Simulation summary

In the lab, WAlO4 (C2/m) shows a density of 7.69 g/cm³ (single crystal).
Task: estimate the r2SCAN result for WAlO4 (Cmmm).
Answer: lattice constant a 6.340 Å, lattice constant b 6.643 Å, lattice constant c 2.830 Å, density 7.656 g/cm³ and mean distance to the nearest neighbour 1.895 Å

Q: What does r2SCAN give for In3Ga3P2As4 (P3m1) (biaxially strained by +1.6% in the (11-20) plane)?
A: The lattice constant a is 4.142 Å, the lattice constant c is 20.65 Å, the density is 5.017 g/cm³, the mean distance to the nearest neighbour is 2.499 Å, the shortest distance from Ga to its first shell of neighbours is 2.394 Å and the longest distance from Ga to its first shell of neighbours is 2.530 Å.

Q: What does r2SCAN give for BaSrTi2O6 (P4/mmm) (biaxially strained by +0.8% in the (001) plane)?
A: The lattice constant a is 3.988 Å, the lattice constant c is 7.868 Å, the density is 5.529 g/cm³, the mean distance to the nearest neighbour is 2.135 Å, the shortest distance from Ba to its first shell of neighbours is 2.820 Å and the longest distance from Ba to its first shell of neighbours is 2.845 Å.

Task: estimate the HSE06 result for CuGa2PS2 (I-4m2) (+1.5% uniaxial strain along [001]).
Answer: lattice constant a 3.772 Å, lattice constant c 16.50 Å, density 4.216 g/cm³, mean distance to the nearest neighbour 2.330 Å, shortest distance from S to its first shell of neighbours 2.325 Å and longest distance from S to its first shell of neighbours 2.333 Å